pristine W(110), reaction HfCl4 → HfCl3* + Cl* at a full inhibitor layer of 1-octanethiol (bound by OctSH → C8H17S* + ½ H2; 6.1 per nm²), 1.48 nm² cell, gas at 10 Pa; transition-state theory on optB88-vdW//r2SCAN+rVV10 (remark: not checked against measurements; a higher saddle may lie on the way; an unconfirmed saddle; the product can fall back, so it assumes a further step that takes 1 s; with estimated vibrations); log10 of the net rate per site in s⁻¹ at 150 °C, ignoring competing reactions: -51.3; log10 of the net rate per site in s⁻¹ at 250 °C, ignoring competing reactions: -44.2; log10 of the net rate per site in s⁻¹ at 350 °C, ignoring competing reactions: -39.3
hydroxylated (-111) surface of monoclinic HfO2 with terminal and bridging OH coverages of 2.3 and 2.3 nm⁻², respectively, reaction Mo(CO)6 → Mo(CO)5* + CO, 1.31 nm² cell, gas at 10 Pa; transition-state theory on ωB97M-V//r2SCAN+rVV10 (remark: r2SCAN+rVV10 missed its lab check on sticking probabilities; with estimated vibrations); log10 of the net rate per site in s⁻¹ at 150 °C, ignoring competing reactions: -5.2; log10 of the net rate per site in s⁻¹ at 250 °C, ignoring competing reactions: -4.3; log10 of the net rate per site in s⁻¹ at 350 °C, ignoring competing reactions: -3.7; log10 of the net rate per site in s⁻¹ at 450 °C, ignoring competing reactions: -3.2
pristine Ru(0001), reaction Hf(NMe2)4 → C8H23HfN4* + H* (by C-H scission; Hf(NMe2)4 = tetrakis(dimethylamido)hafnium) at a full inhibitor layer of diethyl disulfide (bound by Et2S2 → 2 C2H5S*; 2.5 per nm²), 1.57 nm² cell, gas at 10 Pa; transition-state theory on rev-vdW-DF2//r2SCAN+rVV10 (remark: not checked against measurements; assumes that the H is carried off; the inhibitors move aside, over an unknown barrier; with estimated vibrations); log10 of the net rate per site in s⁻¹ at 150 °C, ignoring competing reactions: -13.4; log10 of the net rate per site in s⁻¹ at 250 °C, ignoring competing reactions: -12.1; log10 of the net rate per site in s⁻¹ at 350 °C, ignoring competing reactions: -11.2
a-SiO2 slab with 4.1 surface OH per nm², reaction [C2H3O2]* + Mo(PhEt)2 → [C2H3O2]Mo(PhEt)* + PhEt (Mo(PhEt)2 = bis(ethylbenzene)molybdenum) at a full inhibitor layer of acetic acid (bound by AcOH + OH* → C2H3O2* + H2O; 3.4 per nm²), less one molecule per cell,, 1.45 nm² cell, gas at 10 Pa; transition-state theory on rev-vdW-DF2//r2SCAN+rVV10 (remark: not checked against measurements; a structure isn't fully relaxed; from a constrained structure, not a true saddle; one patch of a glass that a learned potential made; the constraint may raise the top; the products lie above the transition state; the separated products may be too high; the slab has a lower form; with estimated vibrations); log10 of the net rate per site in s⁻¹ at 150 °C, ignoring competing reactions: -15.4; log10 of the net rate per site in s⁻¹ at 250 °C, ignoring competing reactions: -12.8; log10 of the net rate per site in s⁻¹ at 350 °C, ignoring competing reactions: -11.0